Computed values

Q: What does DFT (LDA) give for YAl2InN4 [P2/m, #10]?
A: The me* is 0.30 m_0.

Task: estimate the PBE+D3(BJ) result for ScNbSe4 [P2/m].
Answer: E_f -1.10 eV per atom

Task: estimate the MS2 result for the (100) surface of AgCuPdSn [Pmn21] (6.8 Å film) (remark: doubtful: it includes the strain energy of another functional's geometry).
Answer: surface energy per unit area 1.11 J m-2

Task: estimate the DFT-PBEsol result for Cd5S4Se [Imm2].
Answer: volume 25.2 A^3/atom

Measurements on As2Se3 (phase not stated) find an optical gap of 1.78 eV (single crystal, 298 K, photon energy where absorption coefficient is 100 cm-1).
Task: estimate the PBE0@PBE result for diarsenic triselenide [C2/m, #12].
Answer: computed VBM–CBM gap 1.50 eV

Task: estimate the WC result for the CuAl (11-20) surface [R-3m, #166] (4.1 Å slab) (remark: doubtful: it includes the strain energy of another functional's geometry).
Answer: surface energy per unit area 1.63 J m-2

When Mg0.5Zn0.5O (alloy) is measured, the band gap is 4.5 eV (film, metastable solid solution).
Task: estimate the DFT-PBE result for the MgZnO2 (100) surface [Ama2, #40] (8.2 Å slab).
Answer: computed VBM–CBM gap 1.87 eV

Q: What does r2SCAN+rVV10 give for the O3-type sodium thiochromite (11-20) surface (7.1 Å slab)?
A: The IP is 4.60 eV.